{"compound": "NiCo2Rh", "space_group": "P4mm, tetragonal", "method": "SevenNet-l3i5 (machine-learned potential)", "remark": "without LO-TO splitting", "maximum zone-center phonon frequency (no LO-TO splitting) [cm-1]": 285}